Sc<sub>2</sub>SbS in R3m, rhombohedral / r²SCAN / electrical resistivity at 300 K 91.4 μΩ·cm